BaLaCuBO5 (P4bm) | r²SCAN+D3(BJ) | electronic density of states near the Fermi level (within about 0.4 eV) 0.092 states/eV per atom